compound & system & theory & remark & transition-state energy above the adsorbed reactants [eV] & transition-state energy relative to the separated reactants [eV] & E(TS) − E(adsorbed products) [eV] & overall energy barrier including desorption (largest rise from any state to a subsequent one) [eV] \\
\hline
α-cristobalite SiO2(101) with 4.9 single silanols per nm² & reaction O-BCl(OH)* + H2O → O-B(OH)2* + HCl (co-reactant's ligand exchange; following O-H* + BCl3 → O-BCl2* + HCl and then O-BCl2* + H2O → O-BCl(OH)* + HCl; the grafted B is bonded to one O of the surface), 1.63 nm² cell & HSE06-D3(BJ)//r2SCAN+rVV10 with a CCSD(T) cluster correction & r2SCAN+rVV10 missed its lab check on barriers & 0.74 & 0.00 & 0.75 & 0.74 \\